Calculated properties

When HfMoN2 (P-3m1) is calculated with AM05 (remark: doubtful), the ⟨v_F⟩ is 3.374 10⁵ m/s. We ran GW (G0W0 from PBE) on anatase TiO2 (I41/amd) and found that its calculated minimum direct energy gap is 3.954 eV. In experiments on it, the smallest direct gap is 3.5 eV (anatase). When Hg6SeSTe4 (C222) is calculated with Stillinger-Weber (force field), the Voigt–Reuss–Hill shear modulus is 15.95 GPa, the polycrystalline Young's modulus (Hill) is 43.00 GPa, the ν_VRH is 0.348, the v_L (polycrystal) is 2.904 km s⁻¹, the isotropic aggregate V_S is 1.403 km s⁻¹ and the θ_D^el is 149.2 K. We ran GLLB-SC on GaAlPAs (P3m1) (+0.5% equibiaxial strain in (0001)) and found that its calculated minimum direct energy gap is 2.003 eV. We ran rev-vdW-DF2 on Ge2ScGaTe5 (P3m1) and found that its DOS within ~0.2 eV of E_F is 0.413 states/eV per atom. We ran PBEsol on a sheet of Hf2Zr2S3Se5 and found that its electron affinity (EA) is 5.21 eV. When SnSi4C5 (I-4) is calculated with PBE, the V/N is 11.5 A^3/atom. We ran PBEsol on Sr2ScNbO6 (P4/mmm) and found that its orientationally averaged effective hole mass (harmonic average) is 1.489 m₀.